First-principles data

Crystal & Space group & Method & Mean absorption of a small sphere in water from 700 to 1350 nm [μm² per μm³] & Mean absorption of a small sphere in water from 400 to 700 nm [μm² per μm³] \\
\hline
CaFSr & P4/nmm & r²SCAN & 11.8 & 62.9 \\